First-principles data

Crystal  Case  Functional  Absolute frequency of the imaginary mode [cm⁻¹]  net Hirshfeld charge on the first reactant moiety [e]
transition state for gas-phase addition of NH₃ to OsO₄ to form OsO₃(NH₂)(OH)  S = 0 pathway  ωB97X-D3(BJ)  1056  -0.06